compound & symmetry & functional & result \\
\hline
orthorhombic CoMnO$_4$ & Pmc2$_1$, no. 26 & HSE06 & largest unsigned sphere-projected magnetic moment among manganese sites 2.68 μ_B; largest unsigned sphere-projected magnetic moment among cobalt sites 1.11 μ_B \\
Cs6Ni5F16 & Cmce & HSE06 & largest unsigned sphere-projected magnetic moment among nickel sites 1.75 μ_B \\
rhombohedral K$_3$Sc$_3$PaS$_8$ & R-3m, no. 166 & HSE06 & largest unsigned sphere-projected magnetic moment among protactinium sites 0.89 μ_B \\
rhombohedral Zr$_3$VF$_{15}$ & R-3c, no. 167 & HSE06 & largest unsigned sphere-projected magnetic moment among vanadium sites 1.57 μ_B \\
YZrIrO6 & P-31c & HSE06 & largest unsigned sphere-projected magnetic moment among iridium sites 0.90 μ_B; largest unsigned sphere-projected magnetic moment among oxygen sites 0.18 μ_B \\
triclinic K$_3$Ag$_2$HP$_4$O$_{14}$ & P-1, no. 2 & HSE06 & largest unsigned sphere-projected magnetic moment among silver sites 0.55 μ_B \\
monoclinic MnV$_2$Br$_6$ & C2/m, no. 12 & HSE06 & largest unsigned sphere-projected magnetic moment among manganese sites 4.54 μ_B; largest unsigned sphere-projected magnetic moment among vanadium sites 2.58 μ_B \\
monoclinic NiFeSi$_2$O$_6$ & C2/c, no. 15 & HSE06 & largest unsigned sphere-projected magnetic moment among iron sites 3.40 μ_B; largest unsigned sphere-projected magnetic moment among nickel sites 1.73 μ_B \\